DFT results

formula, case, functional, remark, result
Ge dangling bond (backed by two Si and one Ge) with added SH near the interface of SiO2 on relaxed Si0.25Ge0.75(001), 1.4 Å into the Si0.25Ge0.75 from interface 1, r2SCAN, "one site in one model; the site was built around H, so may be tight; a lower structure may be missing; its depth differs with its charge; not checked against measurements", "passivation reaction energy (negative if exothermic) exchanging atoms with orthorhombic S8 and H2 molecules (Fermi level at mid-gap of Si0.25Ge0.75) -0.68 eV; passivation reaction energy (negative if exothermic) from H2S, releasing 1/2 H2, Fermi level at mid-gap of Si0.25Ge0.75 -0.40 eV"
"As dangling bond (backed by one Al, one Ga and one In) with added SH near the interface of Al2O3 on As-terminated In0.5Ga0.5As(001)", "0.8 Å into the In0.5Ga0.5As from interface 2, the lower As-terminated (001) face of In0.5Ga0.5As against Al2O3", r2SCAN, "one site in one model; the defect moves or rebonds away from this site; the site was built around H, so may be tight; a lower structure may be missing; the passivant also bonds to other atoms; includes a wider rearrangement of the stack; a nearby site is lower; a lower state of another sort isn't counted; not checked against measurements", "passivation reaction energy (negative if exothermic) exchanging atoms with orthorhombic S8 and H2 molecules (Fermi level at mid-gap of In0.5Ga0.5As) -0.52 eV; passivation reaction energy (negative if exothermic) from H2S, releasing 1/2 H2, Fermi level at mid-gap of In0.5Ga0.5As -0.24 eV"